{"compound": "Ruddlesden-Popper phase Sr2HfO4", "system": "+2% biaxially strained (001) film, P42/ncm structure, axes as in the high-symmetry RP parent cell, a ≤ b", "method": "LDA", "remark": "the same calculation in PBEsol on the r2SCAN+rVV10 structure missed its lab check", "high-frequency dielectric constant along a": 4.10, "bb component of the electronic dielectric tensor": 4.10, "electronic (ion-clamped) permittivity along c": 4.05}